## cubic OsTe<sub>2</sub> (No. 205)
r²SCAN results
bulk over shear modulus: 1.42
longitudinal sound speed: 4.94 km/s
transverse sound speed: 2.98 km/s
mean sound speed: 3.29 km/s
Debye temperature: 348 K
minimum lattice thermal conductivity: 0.77 W/(m K)

## monoclinic GaZn<sub>2</sub>Sc<sub>2</sub> (No. 12)
r²SCAN results
mean Bader basin volume (Sc): 12.7 Å³
mean Bader basin volume (Zn): 22.0 Å³
mean Bader basin volume (Ga): 22.1 Å³